According to r2SCAN, an In atom (with a share of the trapped electrons; neighbours O at 2.18, 2.22, 2.32 and 2.38 Å; nearest metal Zn at 2.67 Å; 1.62 Å from the defect) at an O vacancy holding one H (charge -1; as H on metal; the missing O was bonded to 3 Ga; nearest metals In at 1.6 Å, Zn at 1.7 Å, In at 2.6 Å, Ga at 2.7 Å and Zn at 3.9 Å) in amorphous In-Ga-Zn oxide (In:Ga:Zn = 1:2:1) (remark: such values missed their lab check, which had only other elements; a learned potential made the glass; metals trap two of the electrons, and in HSE06 such forms are almost never as stable as charge +1) has a ¹¹⁵In quadrupolar coupling constant C_Q of -291 MHz and an asymmetry parameter η of the electric field gradient tensor of 0.43. At the r²SCAN with semicore states level, an In atom (bonded to 5 O at 2.08 to 2.29 Å) in amorphous indium gallium zinc oxide with an atomic ratio of In:Ga:Zn = 2:1:1 (melt-quench model no. 3, without defects) (remark: such values missed their lab check, which had only other elements; a learned potential made the glass) shows a ¹¹⁵In quadrupolar coupling constant C_Q of -242 MHz. According to HSE06 on r²SCAN geometries, an In atom (bonded to 6 O at 2.07 to 2.28 Å) in amorphous indium gallium zinc oxide with an atomic ratio of In:Ga:Zn = 4:1:1 (melt-quench model no. 1, without defects) (remark: such values missed their lab check, which had only other elements; a learned potential made the glass) has a ¹¹⁵In quadrupolar coupling constant C_Q of 127 MHz. According to HSE06 on r²SCAN geometries, an In atom (with a share of the trapped electrons; neighbours O at 2.22, 2.25, 2.25, 2.28 and 2.30 Å; nearest metal Ga at 2.92 Å; 1.92 Å from the defect) at an O vacancy (charge 0; the missing O was bonded to 1 In, 1 Ga and 2 Zn; nearest metals Ga at 1.5 Å, In at 1.9 Å, Zn at 2.2 Å, Zn at 2.5 Å and In at 3.5 Å) in a-InGaZnO4 (cooling rate 270 K/ps) (remark: such values missed their lab check, which had only other elements; a learned potential made the glass) has a ¹¹⁵In quadrupolar coupling constant C_Q of -141 MHz and an asymmetry parameter η of the electric field gradient tensor of 0.27.